{"formula": "Sc2NiZn", "sg": "P4/mmm", "xc": "PBEsol+DMFT", "largest lasting moment of a d shell in the paramagnet [μB]": 0.072, "largest instantaneous moment of a d shell [μB]": 1.021, "mass enhancement of the quasiparticles": 1.085}
{"formula": "cubic Ra2LuBiO6", "sg": "Fm-3m", "xc": "v2-sregTM", "electron effective mass [m_e]": 0.28}
{"formula": "trigonal Sc3As2S", "sg": "P-3m1", "case": "biaxially strained by +3.6% in the (0001) plane", "xc": "HSE12", "volume [Å³/atom]": 20.3}
{"formula": "trigonal Ca2Al2Se5", "sg": "P-3m1", "case": "biaxially strained by +0.5% in the (0001) plane", "xc": "HSE06+D3", "remark": "without LO-TO splitting", "highest zone-center phonon [cm-1]": 475}